Simulation summary

1. YB6 (110) [Pm-3m] on top of Ga2O3 (100) [C2/m]: r²SCAN+rVV10 with HSE06 band edges (remark: this method failed a lab check: a barrier's change between two metals on one substrate) Ec − EF at the interface -0.31 eV, EF − Ev at the interface 4.48 eV